| crystal | space group | case | method | mean lattice thermal conductivity at 300 K by the Boltzmann equation in a learned potential [W/(m K)] | lattice thermal conductivity in its best direction at 300 K by the Boltzmann equation in a learned potential [W/(m K)] | lattice thermal conductivity in its worst direction at 300 K by the Boltzmann equation in a learned potential [W/(m K)] | ratio of the best direction's lattice thermal conductivity to the worst's at 300 K by the Boltzmann equation in a learned potential | mean lattice thermal conductivity with one isotope of each element at 300 K by the Boltzmann equation in a learned potential [W/(m K)] | mean width of the phonons, as a share of their frequency, at 300 K by the Boltzmann equation in a learned potential [%] | experimental value |
|---|---|---|---|---|---|---|---|---|---|---|
| HfO2 | Pbcn | temperature: 300, grain: 20 | Boltzmann equation in PET-MAD, on a structure that the potential relaxed and DFT didn't | 10.62 | 11.06 | 10.02 | 1.10 | 10.67 | 1.40 | HfO2 (monoclinic, P21/c): thermal conductivity = 1.14 W/(m K) |
| zinc tin nitride | I-42d, no. 122 | temperature: 300 | Boltzmann equation in PET-MAD, on a structure that the potential relaxed and DFT didn't | 47.04 | 49.43 | 45.84 | 1.08 | 54.36 | 0.42 | - |
| HgCdS2 | P-4m2 | temperature: 300, grain: 50 | Boltzmann equation in PET-OMAD, on a structure that the potential relaxed and DFT didn't | 1.75 | 1.95 | 1.35 | 1.44 | 1.77 | 3.74 | - |
| RhBiTe | Pbca, no. 61 | temperature: 300 | Boltzmann equation in PET-MAD, on a structure that the potential relaxed and DFT didn't | 8.19 | 8.87 | 7.08 | 1.25 | 8.27 | 0.45 | - |
| CuPd3O4 | Cmmm | temperature: 300 | Boltzmann equation in PET-MAD, on a structure that the potential relaxed and DFT didn't | 45.35 | 54.47 | 36.34 | 1.50 | 48.99 | 0.60 | - |
| Th3Sc2Be3O12 | Ia-3d, no. 230 | temperature: 300 | Boltzmann equation in PET-MAD, on a structure that the potential relaxed and DFT didn't | 7.59 | 7.59 | 7.59 | 1.00 | 7.60 | 1.64 | - |
| BiAlHfO5 | P-1 | temperature: 300 | Boltzmann equation in PET-MAD, on a structure that the potential relaxed and DFT didn't | 2.82 | 3.34 | 2.42 | 1.38 | 2.82 | 2.90 | - |
| ordered BeSe0.75S0.25 | P-43m, no. 215 | temperature: 300 | Boltzmann equation in PET-MAD, on a structure that the potential relaxed and DFT didn't | 65.96 | 65.96 | 65.96 | 1.00 | 93.65 | 0.21 | - |
| calcium metaantimonate | P-31m, no. 162 | temperature: 300 | Boltzmann equation in PET-MAD, on a structure that the potential relaxed and DFT didn't | 14.40 | 18.31 | 6.58 | 2.78 | 14.57 | 0.81 | - |
| CdCaBaSb2 | Cmc21, no. 36 | temperature: 300 | Boltzmann equation in PET-MAD, on a structure that the potential relaxed and DFT didn't | 0.52 | 0.73 | 0.34 | 2.16 | 0.52 | 5.05 | - |
| PtCuO2 | Pmmm, no. 47 | temperature: 300 | Boltzmann equation in PET-MAD, on a structure that the potential relaxed and DFT didn't | 39.02 | 67.68 | 23.09 | 2.93 | 40.45 | 0.93 | - |
| ZnCdCaAs2 | P21/m, no. 11 | temperature: 300 | Boltzmann equation in PET-MAD, on a structure that the potential relaxed and DFT didn't | 2.26 | 2.55 | 1.93 | 1.32 | 2.27 | 3.16 | - |